| crystal | space group | theory | remark | enthalpy of mixing ΔH_mix from the Pmmn end members TiCu3 and AlCu3 [meV per atom] |
|---|---|---|---|---|
| AlCu12Ti3 | Fmm2, orthorhombic | SOGGA | doubtful: it includes the strain energy of another functional's geometry | 14.24 |